Calculated properties

B3LYP-D4/C-PCM with no outer waters predicts that the aqueous [Hf(C3H4O3)(H2O)6]²⁺ ion (dodecahedral, singlet, ligand bound by 1 alcohol O and 1 carboxyl O; ligand, in any protonation state: L-lactate) has a bond length from Hf to the ligand's alcohol O of 1.993 Å, a bond distance between the hafnium centre and the carboxyl O donor atom of 2.150 Å, a shortest Hf–O(aqua) bond length of 2.242 Å and a length of the longest hafnium–water bond of 2.335 Å.